| formula | symmetry | system | theory | total spin moment per cell [μ_B] | highest spin magnetic moment among all atomic sites [μ_B] |
|---|---|---|---|---|---|
| orthorhombic Li2CdGeO4 | C2221 | neutral vacancy on the Cd sublattice (V_{Cd}), supercell size: 32 atoms | RPBE+D3 | 2 | 0.275 |